Simulation summary

formula  symmetry  functional  remark  result  experiment
tetragonal Fe₂Pd  P4/nmm, tetragonal  DFT (r2SCAN)  the magnetic order is undecided  largest atom-resolved magnetic moment 3.16 μB; μ_0M 0.00 T; unsigned degree of spin polarisation at E_F 0.00 %; min(E_non-FM) − E_FM -2 meV per magnetic atom  -
Mg3Cr2Si3O12  Ia-3d  r²SCAN+U  the magnetic order is undecided  largest atom-resolved magnetic moment 2.43 μB; μ_0M 0.00 T; min(E_non-FM) − E_FM -1 meV per magnetic atom  -
orthorhombic iron(II) sulfate  Pnma, orthorhombic  r²SCAN+U  -  largest atom-resolved magnetic moment 3.44 μB; μ_0M 0.00 T; min(E_non-FM) − E_FM -4 meV per magnetic atom  FeSO4 (CrVO4 type, Cmcm): ordered moment = 4.1 μB (for Fe)
monoclinic Ba₁₆Mn₈O₂₅  P2, monoclinic  r²SCAN+U  -  largest atom-resolved magnetic moment 3.86 μB; μ_0M 0.00 T; min(E_non-FM) − E_FM -81 meV per magnetic atom  -
BiMnGeO5  Pbam  r²SCAN+U  -  largest atom-resolved magnetic moment 3.31 μB; μ_0M 0.00 T; min(E_non-FM) − E_FM -49.3 meV per magnetic atom  -
orthorhombic FeW₂O₆  Immm, orthorhombic  DFT (r2SCAN)  -  largest atom-resolved magnetic moment 3.29 μB; μ_0M 0.00 T; unsigned degree of spin polarisation at E_F 0.00 %; min(E_non-FM) − E_FM -11 meV per magnetic atom  -
VO(OH)  Pc  r²SCAN+U  -  largest atom-resolved magnetic moment 1.50 μB; μ_0M 0.00 T; min(E_non-FM) − E_FM -13 meV per magnetic atom  -
rhombohedral Mn₂GaCr₃Se₈  R3̄m, rhombohedral  DFT (r2SCAN)  -  largest atom-resolved magnetic moment 4.22 μB; μ_0M 0.00 T; min(E_non-FM) − E_FM -3 meV per magnetic atom  -